{"compound": "free-standing (111) slab of monoclinic (P21/c) Hf0.5Zr0.5O2 with 5 cation layers", "system": "alternating Hf/Zr layers, coverage of 4 H2O per 49 Å² surface cell on each side", "method": "r²SCAN+rVV10", "remark": "not checked against measurements; sensitive to the arrangement of H", "mean d(M–O_3c) on the higher-E_vac face [angstrom]": 2.11, "average Bader charge of O bonded to 3 cations at the surface with the higher vacuum level [e]": -1.31, "mean d(M–O_4c) on the higher-E_vac face [angstrom]": 2.18, "average Bader charge of O bonded to 4 cations at the surface with the higher vacuum level [e]": -1.35, "mean bond distance of OH attached to 1 cation on the side with the higher vacuum level [angstrom]": 2.11, "mean q_Bader of OH bound to 1 cation (face with higher E_vac) [e]": -0.69}
{"compound": "a free-standing (111) film of 5 cation layers cut from cubic (Fm-3m) ZrO2", "system": "at +1.5% biaxial strain, bare, held to its symmetry", "method": "r²SCAN+rVV10", "remark": "not checked against measurements; keeps its phase only while its symmetry is held", "⟨d_M–O⟩ for surface μ_3-O [angstrom]": 2.24, "average Bader charge on surface O atoms bonded to 3 cations [e]": -1.35, "⟨d_M–O⟩ for surface μ_4-O [angstrom]": 2.20, "average Bader charge on surface O atoms bonded to 4 cations [e]": -1.35}